Calculated properties

[HSE06 hybrid DFT] KErO2 in R-3m, No. 166, electrons as charge carriers: absolute Seebeck coefficient S(T = 600 K) at doping level N = 1e+18 cm⁻³ = -642 uV/K, absolute Seebeck coefficient S(T = 600 K) at doping level N = 1e+19 cm⁻³ = -445 uV/K, absolute Seebeck coefficient S(T = 600 K) at doping level N = 1e+20 cm⁻³ = -252 uV/K, absolute Seebeck coefficient S(T = 600 K) at doping level N = 1e+21 cm⁻³ = -92 uV/K
[r2SCAN + SOC] antifluorite Mg2C, electrons as charge carriers (remark: The undoped crystal's own electrons and holes change the coefficient by 10 μV/K or more up to 10¹⁸ per cm³ at 900 K, and the second set's often at heavier doping and lower temperature too. Those values hang on the gap, and on giving electrons and holes the same relaxation time. r2SCAN usually makes a gap too narrow. HSE06 gives these bands a gap of 1.39 eV): absolute Seebeck coefficient S(T = 600 K) at doping level N = 1e+18 cm⁻³ = -517 uV/K, absolute Seebeck coefficient S(T = 600 K) at doping level N = 1e+19 cm⁻³ = -321 uV/K, absolute Seebeck coefficient S(T = 600 K) at doping level N = 1e+20 cm⁻³ = -142 uV/K